Crystal; Symmetry; Case; Method; E_form [eV per atom]
Zr5O2N4I4; P-3m1; -; r²SCAN+rVV10; -2.05
Hf1 Mo1 O6 Zn1; P-421m; -; r²SCAN; -2.51
KV4O8(PO4)·4H2O; P2/c; -; r²SCAN+U; -1.85
tellurium disulfide; P21/c; nonmagnetic calculation; r²SCAN+rVV10; 0.06